First-principles data

- amorphous Al$_2$O$_3$ film surface carrying 7.2 fluorine atoms per nm², ligand transfer F* + Zn(C2H5)2 → C2H5* + ZnF(C2H5), which hands C2H5 to a top Al atom (originally bonded to 2 O and 2 F), 1.11 nm² slab cell: ωB97M-V//r2SCAN+rVV10 (remark: r2SCAN+rVV10 missed its lab check on barriers; a more strongly bound state lies off this path; one patch of a glass that a learned potential made; the surface is metastable, as it has a lower form) overall barrier (largest rise from any state to a later one, desorption included) 1.46 eV
- outward diffusion of H at the Ru(10-11) surface, the most weakly bound atom of an adsorbed layer of 10.6 H atoms/nm² (7 per cell), with the others left on the surface, from its most stable site up to 2.15 Å deep to that on the surface: rev-vdW-DF2 (remark: not checked against measurements; the saddle leads to a state with another adatom moved) overall barrier (without zero-point energy) 0.23 eV, zero-point correction to the barrier 0.04 eV, rate prefactor (300 °C) 9.2e+12 s⁻¹
- outward diffusion of H at the stepped Ir(211) surface, the most weakly bound atom of an adsorbed layer of 15.1 H atoms/nm² (11 per cell), with the others left on the surface, from its most stable site up to 2.15 Å deep to that on the surface: r2SCAN+rVV10 on rescaled rev-vdW-DF2 geometries (remark: not checked against measurements; a lower route may have been missed) overall barrier (without zero-point energy) 0.00 eV
- oxygen ingress at the Al/Ni-terminated (110) face of NiAl, initial state: most stable surface site, final state: most stable subsurface site down to 2.15 Å, moving atom: the most weakly adsorbed of 4 O per cell (5.7 nm⁻²), others remain adsorbed: BEEF-vdW on rescaled rev-vdW-DF2 geometries (remark: not checked against measurements; metastable, as a structure with another adatom moved lies lower; the saddle leads to a state with another adatom moved) overall barrier (without zero-point energy) 1.88 eV
- inward diffusion of O at the Al-terminated RuAl(100) surface, the most weakly bound atom of an adsorbed layer of 5.6 O atoms/nm² (4 per cell), with the others left on the surface, from its most stable site on the surface to that up to 2.15 Å deep: BEEF-vdW on rescaled rev-vdW-DF2 geometries (remark: not checked against measurements; the saddle leads to a state with another adatom moved) overall barrier (without zero-point energy) 3.23 eV
- (101) surface of α-cristobalite SiO$_2$ with 4.9 Q³ silanols per nm², reaction O-Si(OEt)3* + O → O-Si(OEt)2(OCHMe)* + OH (hydrogen abstraction by a radical; following O-H* + Si(OEt)4 → O-Si(OEt)3* + EtOH; the grafted Si is bonded to one O of the surface), A$_{cell}$ = 1.63 nm²: HSE06-D3(BJ)//r2SCAN+rVV10 (remark: not checked against measurements; no saddle was found) overall barrier (largest rise from any state to a later one, desorption included) 0.20 eV
- β-Si$_3$N$_4$(0001) with 6.0 surface NH$_2$ and 6.0 surface NH species per square nanometre, reaction N-H* + N-Si(SiCl3)Cl2* → (N)2Si(SiCl3)Cl* + HCl (later ligand exchange; following N-H* + Si2Cl6 → N-Si(SiCl3)Cl2* + HCl; the grafted Si is bonded to one NH of the surface; SiCl3 = trichlorosilyl), in-plane supercell area 1.50 nm²: ωB97M-V//r2SCAN+rVV10 (remark: r2SCAN+rVV10 missed its lab check on barriers; may be largely strain; other bonds change too; the path ends above the lowest product, and the step's own rise may be far lower; the saddle may be that of another motion) overall barrier (largest rise from any state to a later one, desorption included) 1.78 eV
- near-surface N out-diffusion in Cu(110), 1.8 nitrogen atoms per square nanometer, reaching the best surface site from the best buried site no deeper than 2.15 Å: rev-vdW-DF2 (remark: this method missed its lab check; a host atom moved far off its site) overall barrier (without zero-point energy) 0.04 eV, zero-point correction to the barrier -0.02 eV, rate prefactor (300 °C) 6.2e+12 s⁻¹
- outward diffusion of P at the Nb(110) surface, 1.6 P atoms/nm², from its most stable site 2.15 to 4.3 Å deep to that on the surface: BEEF-vdW on rescaled rev-vdW-DF2 geometries (remark: not checked against measurements) overall barrier (without zero-point energy) 1.43 eV
- P diffusion away from the bulk at the Si-terminated IrSi(011) surface, b < a < c, P coverage 1.3 nm⁻², from the lowest-energy site at 2.15–4.3 Å depth to that at ≤ 2.15 Å: BEEF-vdW on rescaled rev-vdW-DF2 geometries (remark: not checked against measurements; a whole plane shifted sideways, so it may depend on the slab's size; the saddle leads to a state with a displaced host atom) overall barrier (without zero-point energy) 0.85 eV
- nitrogen ingress at the Al/Rh-terminated (110) face of RhAl, 1.3 × 10¹⁴ N atoms/cm², from the preferred adsorption site to the preferred site up to 2.15 Å below the surface: RPBE on rescaled rev-vdW-DF2 geometries (remark: not checked against measurements) overall barrier (without zero-point energy) 1.84 eV
- hydroxylated monoclinic HfO2(-111), with 2.3 terminal OH and 2.3 bridging OH per nm², reaction O-H* + Si(OEt)4 → O-Si(OEt)3* + EtOH (first ligand exchange), 1.31 nm² cell: rev-vdW-DF2//r2SCAN+rVV10 (remark: r2SCAN+rVV10 missed its lab check on barriers; the path ends above the lowest product, and the step's own rise may be far lower) overall barrier (largest rise from any state to a later one, desorption included) 0.77 eV